Calculated properties

a-InZnO (In:Zn = 1:3), O atom (bonded to 4 Zn; 3.70 Å from the defect) at an O vacancy holding one H (charge -1; as H on metal; the missing O was bonded to 2 In and 2 Zn; nearest metals Zn at 2.1 Å, In at 2.2 Å, In at 2.3 Å, Zn at 2.8 Å and Zn at 3.0 Å) / DFT (r2SCAN) (remark: such values missed their lab check; a learned potential made the glass; it may ionize in a larger cell; metals trap two of the electrons, and in HSE06 such forms are almost never as stable as charge +1) / ¹⁷O C_Q: -1.35 MHz / EFG tensor asymmetry: 0.72
α-AlF3(01-12), five-coordinated site, ligand transfer F* + Al(C2H5)3 → C2H5* + AlF(C2H5)2, which hands C2H5 to a top Al atom (originally bonded to 5 F), lateral cell area of 1.92 nm² / RPBE//r2SCAN+rVV10 (remark: not checked against measurements; the product has a lower form) / energy of reaction between the separated reactants and the separated products: 1.30 eV / E_des of the gaseous product: 0.66 eV